{"formula": "WC", "sg": "P-6m2, hexagonal", "case": "WC-type, (11-22)[-1-123] shear, other stress components relaxed", "xc": "r2SCAN", "distance between the W-C neighbours that the load stretches most (at 17.5% shear strain) [Å]": 2.244, "distance between the W-C neighbours that the load stretches most (at 21% shear strain) [Å]": 2.272, "distance between the W-C neighbours that the load stretches most (at 24.5% shear strain) [Å]": 2.308, "distance between the W-C neighbours that the load stretches most (at 28% shear strain) [Å]": 2.359, "distance between the W-C neighbours that the load stretches most (at 31.5% shear strain) [Å]": 2.414}